When a strontium arsenide(0 1 0) slab (Immm) (11.9 Å film) is calculated with PBEsol, the conduction band minimum below the vacuum level is 2.8 eV.
When In substituting for Zn in ScHfRhZn (P4mm) (1 in 8) is calculated with r2SCAN, the mean density of states in a window of roughly ±0.4 eV centred on E$_F$ is 0.594 states/eV per atom.
When a bismuth atom occupying a tellurium lattice site (site 1 of 5) in Zn$_7$Se$_2$Te$_5$ (Cm) (1 in 15) is calculated with PBEsol, the energy of substitution is 1.9 eV.
When an YZr$_3$(10$\bar{1}$0) slab (P6$_3$/mmc) (11.4 Å film) is calculated with r2SCAN, the surface energy σ is 1.4 J m⁻².
We ran PBEsol+SOC on DyPd2In (Fm-3m) and found that its total magnetic moment per atom is 1.2 μ_B/atom.
We ran r2SCAN on a titanium atom occupying a vanadium lattice site (site 1 of 3) in V$_6$MoRu (P4/mmm) (1 in 24) and found that its mean density of states in a window of roughly ±0.4 eV centred on E$_F$ is 1.076 states/eV per atom.
When a tellurium atom occupying a bismuth lattice site (site 3 of 3) in Y$_4$SbBi$_3$ (P2/c) (16.7% Te) is calculated with HSE06, the mean density of states in a window of roughly ±0.4 eV centred on E$_F$ is 0.173 states/eV per atom.
We ran HISS on a neutral titanium antisite on the ruthenium site in Ti$_2$Ru (Cmcm) (36-atom cell) and found that its mean density of states in a window of roughly ±0.4 eV centred on E$_F$ is 0.486 states/eV per atom.